Computed values

Compound & Case & Theory & Remark & Stable defect charge at EF − EV = 0, with EV that of a-InGaZnO4 [e] & Stable charge state with the Fermi level at the conduction band minimum of a-InGaZnO4 [e] \\
\hline
gallium substituting for silicon near the interface of amorphous SiO2 on amorphous InGaZnO4 & within a-SiO2, 1.9 Å beyond interface 1, first shell of 4 O & HSE06 & one site in one model; shallow levels aren't counted & 0.00 & -1 \\
W on Ga's site with added F near the interface of amorphous HfO2 on amorphous InGaZnO4 & 1.4 Å into the amorphous InGaZnO4 from interface 1 & HISS & one site in one model; shallow levels aren't counted; includes a wider rearrangement of the stack & 2 & 1 \\